Simulation summary

[HSE] manganese tetraboride (MnB4), (010)-oriented film, about 11 Å thick: computed electronic band gap = 0.00 eV
[HSE] ordered CsK0.5Rb0.5Te0.5Se2.5 in Cm: computed electronic band gap = 1.76 eV